Calculated properties

* CaPd2SiP (space group I4mm): r2SCAN energy of formation -0.9 eV per atom